First-principles data

Compound & Symmetry & Case & Theory & Remark & Result \\
\hline
VCrC2 & R-3m & (10-14) surface & RPBE & - & energy of oxygen adsorption with the revised Perdew–Burke–Ernzerhof (RPBE) functional 0.51 eV \\
PdSeBr & P4$_2$/mmc & (100) face, slab: large & RPBE & relaxed again to a volume 11% larger than its try's & energy of oxygen adsorption with the revised Perdew–Burke–Ernzerhof (RPBE) functional 1.95 eV; RPBE adsorption energy of OOH 4.09 eV; RPBE adsorption energy of O relative to that of OOH -2.14 eV \\
MnNiO$_2$ & R$\bar{3}$m & (10$\bar{1}$4) face & RPBE & - & energy of oxygen adsorption with the revised Perdew–Burke–Ernzerhof (RPBE) functional 0.66 eV; RPBE adsorption energy of CO -0.80 eV; RPBE adsorption energy of O relative to that of CO 1.45 eV \\
L1₂-ordered AgPt$_3$ & - & (111) face & RPBE & - & energy of oxygen adsorption with the revised Perdew–Burke–Ernzerhof (RPBE) functional 1.44 eV; RPBE adsorption energy of OOH 4.00 eV; RPBE adsorption energy of O relative to that of OOH -2.57 eV \\
Cu$_3$Ir$_2$ & R$\bar{3}$m & (0001) face, slab: large & RPBE & - & energy of oxygen adsorption with the revised Perdew–Burke–Ernzerhof (RPBE) functional 0.76 eV; RPBE adsorption energy of CO -0.77 eV; RPBE adsorption energy of O relative to that of CO 1.52 eV \\
ZnNi$_2$Co$_2$ & I4/mmm & (001) face & RPBE & - & energy of oxygen adsorption with the revised Perdew–Burke–Ernzerhof (RPBE) functional 0.89 eV \\
Pd5AgAu3In & P4/mmm & (115) surface & RPBE & - & energy of oxygen adsorption with the revised Perdew–Burke–Ernzerhof (RPBE) functional 1.68 eV; RPBE adsorption energy of OH 0.76 eV; RPBE adsorption energy of O relative to that of OH 0.92 eV \\
In$_8$Cu$_4$Rh$_3$Li & Pm$\bar{3}$m & (110) face & RPBE & - & energy of oxygen adsorption with the revised Perdew–Burke–Ernzerhof (RPBE) functional 0.09 eV; RPBE adsorption energy of CO -1.22 eV; RPBE adsorption energy of O relative to that of CO 1.31 eV \\